First-principles data

Crystal  Case  Method  Remark  Result
amorphous InGaZnO4  O atom (neighbours Zn at 1.86 Å (which has 2 O), Zn at 2.00 Å (4 O), Zn at 2.01 Å (4 O), Zn at 2.04 Å (4 O); 2.8 Å from the defect) at an O vacancy (charge +1; the missing O was bonded to 1 Ga and 2 Zn; nearest metals Zn at 1.8 Å, Ga at 1.8 Å, Zn at 2.3 Å, Zn at 2.6 Å and Zn at 3.2 Å)  HSE06 on r²SCAN geometries  not checked against measurements; a learned potential made the glass; it may ionize in a larger cell; this form is never the stable one in HSE06  isotropic ¹⁷O hyperfine coupling -42.7 MHz; principal ¹⁷O hyperfine value (smallest in size) -29.5 MHz; principal ¹⁷O hyperfine value (middle in size) -30.1 MHz; principal ¹⁷O hyperfine value (largest in size) -68.4 MHz
coherently strained Ru on Ni(110)  -  r²SCAN+rVV10  -  biaxial misfit strain (positive if stretched) (against fcc (110) at the same volume per atom) -8.1 %
a-In–Ga–Zn–O with cation ratio In:Ga:Zn = 2:1:2  O vacancy (charge +1; the missing O was bonded to 1 In and 3 Zn; nearest metals Zn at 1.6 Å, Zn at 1.9 Å, In at 2.5 Å, Zn at 3.2 Å and Zn at 3.5 Å)  r²SCAN  not checked against measurements; a learned potential made the glass; this form is never the stable one in HSE06  standard deviation of the whole ESR pattern from In, Ga and H hyperfine splittings 25.3 mT; standard deviation of the whole ESR pattern from In, Ga and H hyperfine splittings (without the nucleus that adds most) 17.2 mT; participation ratio of the spin (as a share of a cell of about 160 atoms) 0.066
clean a-HfO2 surface  HfCl4 adsorbed on a full inhibitor layer of (dimethylamino)trimethylsilane (bound by SiMe3(NMe2) → SiC3H9* + C2H6N*; 0.8 per nm²), 1.19 nm² cell  r²SCAN+rVV10  not checked against measurements; one patch of a glass that a learned potential made  molecular adsorption energy (negative if bound) -3.07 eV